Ag2HgGeTe4 in I-42m
functional: r²SCAN+rVV10
magnetic moment: 0.00 μ_B/atom

Co2MnAl in Fm-3m, No. 225, (110) slab, slab: large
functional: RPBE
Ead of F using RPBE: -0.741 eV

Ti6PtSb in Pm-3, No. 200, no spin
functional: DFT-r2SCAN
theoretical density: 7.53 g cm⁻³
cohesive energy (E_coh): 5.10 eV atom⁻¹
electronic density of states at the Fermi level N(EF): 0.756 per eV per atom

Y5Hg3 in P63/mcm, No. 193
functional: r²SCAN+rVV10
calculated band gap: 0.00 eV

Ra3Sb4 in Fdd2, No. 43
functional: r²SCAN+rVV10
formation energy: -0.99 eV atom⁻¹

Cu15ZnAl4 in P4/mmm, No. 123
functional: DFT-r2SCAN
formation energy: -0.17 eV atom⁻¹

YZr3N in Pmn21, No. 31
functional: r²SCAN, with faces that a learned potential relaxed and DFT didn't
formation energy of a 5 nm nanoparticle from MLIP-relaxed slabs (no DFT relaxation): -0.457 eV atom⁻¹

NdCu6In6 in Immm, No. 71
functional: DFT-r2SCAN
formation energy: -0.20 eV atom⁻¹